Q: What does PBE0 give for B1 rubidium iodide?
A: The highest zone-centre mode frequency (LO/TO splitting included) is 97.1 1/cm and the ω_LO(Γ) is 97.1 1/cm.
Experimentally, it has a zone-centre LO phonon of 103 cm⁻¹ (infrared reflectivity oscillator fit).

Q: What does DFT (LDA) give for fluorite-type barium fluoride?
A: The highest zone-centre mode frequency (LO/TO splitting included) is 353 1/cm and the ω_LO(Γ) is 353 1/cm.
Measurements on it find a zone-centre LO phonon of 326 cm⁻¹ (infrared absorption).

Q: What does B3LYP give for scheelite strontium tungstate (I4_1/a)?
A: The highest zone-centre mode frequency (LO/TO splitting included) is 933 1/cm.

Task: estimate the PET-OMAD, harmonic, on a structure that the potential relaxed and DFT didn't result for carbon (Fd-3m) (remark: the same as without the splitting, since it has no polar mode).
Answer: highest zone-centre mode frequency (LO/TO splitting included) 1279 1/cm
When C (Fd-3m) is measured, the zone-centre LO phonon is 1331 cm⁻¹ (diamond, degenerate with TO, Raman).